DFT results

We ran r2SCAN+rVV10 shifted to the HSE06 gap on LiPb2YSe4 (P2/m) and found that its n(0) is 3.01, its ε_∞ is 9.04, its index of refraction at 589 nm is 3.40, its double refraction at long wavelengths is 0.145, its Δn at 589 nm is 0.219 and its E_onset (direct absorption, α = 1/μm) is 2.37 eV. When VSe4Br (C2/c) is calculated with r2SCAN+rVV10 shifted to the HSE06 gap, the n(0) is 4.33, the ε_∞ is 18.7, the index of refraction at 589 nm is 3.50, the double refraction at long wavelengths is 2.067, the Δn at 589 nm is 1.866 and the E_onset (direct absorption, α = 1/μm) is 0.59 eV. When La3AuO6 (P2/m) is calculated with r2SCAN shifted to the HSE06 gap, the n(0) is 2.13, the ε_∞ is 4.56, the index of refraction at 589 nm is 2.19, the double refraction at long wavelengths is 0.216, the Δn at 589 nm is 0.250 and the Abbe number V_d is 27. When Rb2Sr2NpO6 (C2/m) is calculated with r2SCAN shifted to the HSE06 gap, the n(0) is 1.75, the ε_∞ is 3.06, the index of refraction at 589 nm is 1.78, the double refraction at long wavelengths is 0.075, the Δn at 589 nm is 0.081 and the Abbe number V_d is 38. We ran r2SCAN shifted to the HSE06 gap on Cu3Mo2O10 (P21/c) and found that its n(0) is 2.66, its ε_∞ is 7.07, its index of refraction at 589 nm is 2.33, its double refraction at long wavelengths is 0.600, its Δn at 589 nm is 0.324 and its E_onset (direct absorption, α = 1/μm) is 1.34 eV. We ran r2SCAN+rVV10 shifted to the HSE06 gap on LiBaLaBr6 (P-31c) and found that its n(0) is 1.77, its ε_∞ is 3.13, its index of refraction at 589 nm is 1.80, its double refraction at long wavelengths is 0.017, its Δn at 589 nm is 0.019 and its Abbe number V_d is 34. We ran r2SCAN+U shifted to the HSE06 gap on Ba2CaCuMo2F14 (C2/c) and found that its n(0) is 1.60, its ε_∞ is 2.56, its index of refraction at 589 nm is 1.67, its double refraction at long wavelengths is 0.032, its Δn at 589 nm is 0.105 and its E_onset (direct absorption, α = 1/μm) is 2.40 eV. When C13H23ClO (P21) is calculated with r2SCAN+rVV10 shifted to the HSE06 gap, the n(0) is 1.62, the ε_∞ is 2.61, the index of refraction at 589 nm is 1.63, the double refraction at long wavelengths is 0.036, the Δn at 589 nm is 0.038 and the Abbe number V_d is 67. We ran r2SCAN shifted to the HSE06 gap on layered perovskite Sr2Nb2O7 (Cmc21) and found that its n(0) is 2.06, its ε_∞ is 4.24, its index of refraction at 589 nm is 2.11, its double refraction at long wavelengths is 0.042, its Δn at 589 nm is 0.045 and its Abbe number V_d is 28. As measured, it has a refractive index of 2.06 (at 589 nm, least principal value). We ran r2SCAN+U+rVV10 shifted to the HSE06 gap on KZnMnCl5 (C2/c) and found that its n(0) is 1.72, its ε_∞ is 2.96, its index of refraction at 589 nm is 1.75, its double refraction at long wavelengths is 0.027, its Δn at 589 nm is 0.030 and its Abbe number V_d is 40. When Hg3HfSe2Cl6 (P-3m1) is calculated with r2SCAN+rVV10 shifted to the HSE06 gap, the n(0) is 2.11, the ε_∞ is 4.47, the index of refraction at 589 nm is 2.20, the double refraction at long wavelengths is 0.085, the Δn at 589 nm is 0.101 and the Abbe number V_d is 18. We ran r2SCAN+rVV10 shifted to the HSE06 gap on In2NpCl4F2 (C2/m) and found that its n(0) is 2.01, its ε_∞ is 4.03, its index of refraction at 589 nm is 2.10, its double refraction at long wavelengths is 0.156, its Δn at 589 nm is 0.184 and its E_onset (direct absorption, α = 1/μm) is 2.78 eV. When BaZnBe2F8 (C2/m) is calculated with r2SCAN shifted to the HSE06 gap, the n(0) is 1.41, the ε_∞ is 1.99, the index of refraction at 589 nm is 1.42, the double refraction at long wavelengths is 0.015, the Δn at 589 nm is 0.016 and the Abbe number V_d is 120. When Ba3Co3(TeO6)(PO4)2 (P321) is calculated with r2SCAN+U shifted to the HSE06 gap, the n(0) is 1.78, the ε_∞ is 3.17, the index of refraction at 589 nm is 1.81, the double refraction at long wavelengths is 0.027, the Δn at 589 nm is 0.031 and the Abbe number V_d is 43. When C21H14O5 (P-1) is calculated with r2SCAN+rVV10 shifted to the HSE06 gap, the n(0) is 1.90, the ε_∞ is 3.62, the index of refraction at 589 nm is 1.99, the double refraction at long wavelengths is 0.591, the Δn at 589 nm is 0.716 and the Abbe number V_d is 12. We ran r2SCAN+rVV10 shifted to the HSE06 gap on FrAtBr2 (R-3m) and found that its n(0) is 2.05, its ε_∞ is 4.20, its index of refraction at 589 nm is 2.16, its double refraction at long wavelengths is 0.697, its Δn at 589 nm is 0.863 and its E_onset (direct absorption, α = 1/μm) is 3.03 eV.